DFT results

| compound | symmetry | system | theory | remark | result |
|---|---|---|---|---|---|
| Hg4STe3 | Cm | on the lattice of Cd4STe3 | DFT (r2SCAN) | without LO-TO splitting | highest zone-center phonon frequency 245 cm⁻¹ |
| Ca1 Cd1 O1 S1 | P63mc | - | DFT-PBEsol | - | mean electron effective mass 0.25 electron masses |
| ordered Zr0.5Ti0.5Au4 | P4/m | - | BEEF-vdW | - | calculated band gap 0.0 eV |
| As2 B3 In1 Sb2 | C2 | - | PET-OMat-S (machine-learned potential) | - | bulk modulus 84 GPa |
| S6 Ti1 V1 Zr1 | Cm | - | r²SCAN+D3(BJ) | - | density of states within about 0.2 eV of the Fermi level 0.219 states/eV per atom; spin polarisation near the Fermi level 89.56 %; largest spin moment on one atom 1.073 μB |
| Br1 Cd2 Cl5 Li2 | P1 | - | MACE-MPA-0 (machine-learned potential) | - | bulk modulus 30 GPa |
| Br1 Cl5 Rb1 Sc1 Zn1 | P1 | - | LDA+U | doubtful: it includes the strain energy of another functional's geometry | energy of mixing from RbScZnBr6 and RbScZnCl6 in the P312 structure -0.347 meV/atom |
| SrCr2F6 | P-31m | - | DFT (r2SCAN) | doubtful: the result may have an error that comes from the set-up or the analysis | lowest optical phonon at the zone centre (negative if imaginary) -1843 cm⁻¹ |
| Ge1 Si3 Sn2 | I-4m2 | - | DFT (LDA) | - | elastic constant C33 113.2 GPa; elastic constant C44 54.71 GPa; Poisson's ratio (Hill average) 0.234; Vickers hardness (empirical estimate) 6.748 GPa; longitudinal speed of sound in a polycrystal 5.407 km/s; transverse speed of sound in a polycrystal 3.185 km/s |
| Cl2 Cs2 F4 Pt1 | I4/mmm | - | PET-MAD-S 1.6+D3(BJ) (machine-learned potential) | - | elastic constant C44 7.54 GPa; Poisson's ratio (Hill average) 0.265; longitudinal speed of sound in a polycrystal 2.573 km/s; transverse speed of sound in a polycrystal 1.455 km/s; elastic Debye temperature 171.6 K |
| Cl6 Li2 Rb1 Y1 | R-3 | under 6 GPa | SG4 | - | static dielectric constant 7 |
| H1 Sc1 Te1 | P-6m2 | - | PET-OMat-S (machine-learned potential) | - | elastic constant C44 65.12 GPa; Poisson's ratio (Hill average) 0.195; longitudinal speed of sound in a polycrystal 5.088 km/s; transverse speed of sound in a polycrystal 3.133 km/s; elastic Debye temperature 402.2 K |